Computed values

According to r2SCAN+rVV10 with HSE06 band edges, PtTeS on GaGeTe (remark: unreliable, as it has next to no gap) has a conduction-band edge of PtTeS above that of GaGeTe of -1.10 eV.

At the r2SCAN+rVV10 with HSE06 band edges level, a PtSeS/MoTe2 heterobilayer shows a conduction-band edge of PtSeS above that of MoTe2 of -0.698 eV.

At the r2SCAN+rVV10 with HSE06 band edges level, a SnO/PdS2 heterobilayer shows a conduction-band edge of SnO above that of PdS2 of 1.76 eV.

At the r2SCAN+rVV10 with HSE06 band edges level, MoTeSe on HfNCl shows a conduction-band edge of MoTeSe above that of HfNCl of -0.0617 eV.

According to r2SCAN+rVV10 with HSE06 band edges, a WSe2/MoS2 heterobilayer has a conduction-band edge of WSe2 above that of MoS2 of 0.639 eV.

At the r2SCAN+rVV10 with HSE06 band edges level, a Mo0.25W0.75S2/WTeS heterobilayer shows a conduction-band edge of Mo0.25W0.75S2 above that of WTeS of 0.447 eV.

At the r2SCAN+rVV10 with HSE06 band edges level, SnO on Mo0.5W0.5Te2 shows a conduction-band edge of SnO above that of Mo0.5W0.5Te2 of 1.46 eV.

At the r2SCAN+rVV10 with HSE06 band edges level, a ScOBr/PdS2 heterobilayer shows a conduction-band edge of ScOBr above that of PdS2 of 0.729 eV.

According to r2SCAN+rVV10 with HSE06 band edges, a Mo0.75W0.25Te2/PtSeS heterobilayer has a conduction-band edge of Mo0.75W0.25Te2 above that of PtSeS of 0.783 eV.

According to r2SCAN+rVV10 with HSE06 band edges, a PbFI/WSe2 heterobilayer has a conduction-band edge of PbFI above that of WSe2 of -0.666 eV.

According to r2SCAN+rVV10 with HSE06 band edges, an InOCl/MoO3 heterobilayer has a conduction-band edge of InOCl above that of MoO3 of 2.08 eV.

According to r2SCAN+rVV10 with HSE06 band edges, Mo0.75W0.25Se2 on HfS2 has a conduction-band edge of Mo0.75W0.25Se2 above that of HfS2 of 1.09 eV.

According to r2SCAN+rVV10 with HSE06 band edges, a Mo0.5W0.5S2/MoTeSe heterobilayer has a conduction-band edge of Mo0.5W0.5S2 above that of MoTeSe of 0.160 eV.

At the r2SCAN+rVV10 with HSE06 band edges level, CdPSe3 on In2Se3-tet shows a conduction-band edge of CdPSe3 above that of In2Se3-tet of 0.131 eV.

At the r2SCAN+rVV10 with HSE06 band edges level, a MoS2/In2Se3-tet heterobilayer shows a conduction-band edge of MoS2 above that of In2Se3-tet of -0.177 eV.

At the r2SCAN+rVV10 with HSE06 band edges level, WSe2 on WSTe shows a conduction-band edge of WSe2 above that of WSTe of -0.498 eV.

According to r2SCAN+rVV10 with HSE06 band edges, a WS2/HgI2 heterobilayer has a conduction-band edge of WS2 above that of HgI2 of 0.0786 eV.

At the r2SCAN+rVV10 with HSE06 band edges level, a MoS2/GaS heterobilayer shows a conduction-band edge of MoS2 above that of GaS of -0.645 eV.

At the r2SCAN+rVV10 with HSE06 band edges level, a SrFI/MoO3 heterobilayer (remark: unreliable, as it has next to no gap) shows a conduction-band edge of SrFI above that of MoO3 of 4.74 eV.

At the r2SCAN+rVV10 with HSE06 band edges level, WSi2N4 on ZrSSe shows a conduction-band edge of WSi2N4 above that of ZrSSe of 2.00 eV.

According to r2SCAN+rVV10 with HSE06 band edges, a Bi2Te3/GaS heterobilayer has a conduction-band edge of Bi2Te3 above that of GaS of -1.47 eV.

At the r2SCAN+rVV10 with HSE06 band edges level, an YOBr/arsenene heterobilayer shows a conduction-band edge of YOBr above that of arsenene of 1.37 eV.

At the r2SCAN+rVV10 with HSE06 band edges level, PtSTe on Mo0.25W0.75Se2 shows a conduction-band edge of PtSTe above that of Mo0.25W0.75Se2 of -0.193 eV.

At the r2SCAN+rVV10 with HSE06 band edges level, a CH/WSi2N4 heterobilayer shows a conduction-band edge of CH above that of WSi2N4 of 1.92 eV.

According to r2SCAN+rVV10 with HSE06 band edges, a CH/HfNBr heterobilayer (remark: unreliable, as it has next to no gap) has a conduction-band edge of CH above that of HfNBr of 3.14 eV.

At the r2SCAN+rVV10 with HSE06 band edges level, SnSe on GeBi2Te4 (remark: unreliable, as it has next to no gap) shows a conduction-band edge of SnSe above that of GeBi2Te4 of 1.41 eV.

At the r2SCAN+rVV10 with HSE06 band edges level, a PtSeS/HfSeS heterobilayer shows a conduction-band edge of PtSeS above that of HfSeS of 0.129 eV.

At the r2SCAN+rVV10 with HSE06 band edges level, a MoSTe/InSe heterobilayer shows a conduction-band edge of MoSTe above that of InSe of 0.756 eV.

According to r2SCAN+rVV10 with HSE06 band edges, LaOCl on arsenene has a conduction-band edge of LaOCl above that of arsenene of 1.38 eV.

At the r2SCAN+rVV10 with HSE06 band edges level, MoSeTe on Mo0.5W0.5Se2 shows a conduction-band edge of MoSeTe above that of Mo0.5W0.5Se2 of 0.222 eV.

According to r2SCAN+rVV10 with HSE06 band edges, BN on Mo0.75W0.25Se2 has a conduction-band edge of BN above that of Mo0.75W0.25Se2 of 2.68 eV.

According to r2SCAN+rVV10 with HSE06 band edges, HfSeS on GaS has a conduction-band edge of HfSeS above that of GaS of -1.20 eV.